Simulation summary

Q: What does rev-vdW-DF2 give for the band of the twist of SiH2 bonded to two Ge (one mode per cell) at the reacting site after the step SiH2(g) → SiH2* (at neighbouring atoms of two dimers in one row (bare Ge and bare Ge)) on bare silicon (001) surface with a 2×1 reconstruction (cell area 2.4 nm²) (remark: the product may have lower forms)?
A: The harmonic vibrational frequency is 539 1/cm.

Q: What does LAK on r2SCAN geometries give for an O atom (bonded to 1 In, 1 Ga and 2 Zn; 3.61 Å from the defect) at interstitial H (charge +1; as a hydroxyl; nearest metals Ga at 2.5 Å, Zn at 2.7 Å, In at 2.9 Å, Ga at 3.0 Å and In at 3.0 Å) in low-density non-crystalline InGaZnO4 (mass density 5.24 g/cm³) (remark: such values missed their lab check; a learned potential made the glass)?
A: The ¹⁷O QCC (C_Q) is -3.35 MHz.

Q: What does scalar-relativistic MP2 give for an isolated system of one neutral carbon atom and one neutral germanium atom (pair energy minus the sum of the isolated-atom energies, lowest state found) (remark: not checked against measurements)?
A: The interaction energy at a separation of 0.125 Å is 9194.4 eV, the interaction energy at a separation of 0.15 Å is 6629.6 eV, the interaction energy at a separation of 0.2 Å is 3759.8 eV, the interaction energy at a separation of 0.25 Å is 2345.5 eV, the interaction energy at a separation of 0.3 Å is 1580.0 eV and the interaction energy at a separation of 0.35 Å is 1115.4 eV.

Q: What does HSE06 on r2SCAN geometries give for an O atom (bonded to 3 In and 1 Zn; 2.68 Å from the defect) at an O vacancy holding two H (charge 0; as two H on metals; the missing O was bonded to 3 In and 1 Ga; nearest metals Ga at 1.9 Å, In at 2.3 Å, In at 2.6 Å, In at 2.6 Å and Ga at 3.3 Å) in amorphous In-Ga-Zn oxide (In:Ga:Zn = 2:1:2) (remark: such values missed their lab check; a learned potential made the glass)?
A: The ¹⁷O QCC (C_Q) is -1.99 MHz.